According to r²SCAN, SrPuO8Se2 in P-1, #2 has a magnitude of the spin contribution to the plutonium magnetic moment in the presence of SOC of 1.52 μB and a total spin mag. moment incl. SO coupling of 1.87 μB per formula unit.
At the r²SCAN+U shifted to the HSE06 gap level, Ta2TiO6 in C2/m, #12 shows a refractive index n at 48° from [100] (λ = 589 nm) of 2.20, an index of refraction along b at a wavelength of 589 nm of 2.16 and a refractive index (589 nm, 24° from c) of 2.44.
According to r²SCAN, Rh3P2 in P-4m2, #115 has a real part of the dielectric function at 633 nm of 12 and an imaginary relative permittivity (2nk) at 633 nm of 19.
According to r²SCAN, Ir3U2Si5 in Ibam, #72 has a magnitude of the spin contribution to the uranium magnetic moment in the presence of SOC of 2.03 μB.
According to r²SCAN, IrLa2CaO6 in P2_1/c, #14 has a hole mass along the b-axis of 2.9 m_e, an effective mass of holes at an angle of 8° to [10−1] of 5.3 m_e and an effective mass of holes at an angle of 27° to [101] of 13 m_e.
According to r²SCAN+U+rVV10, MnPbRbCl5 in C2/c, #15 has a spacing between the uppermost valence band and the next one of like spin of 0.23 eV.
At the r²SCAN level, NiFe in C2/m, #12 shows a worst-axis ρ_0λ of 11.0 ×10⁻¹⁶ Ω m² and a spin polarisation of the current of 64 %.
At the HSE06 level, MnLi2AsO6 in C2, #5 shows a computed band-gap energy of 0.32 eV.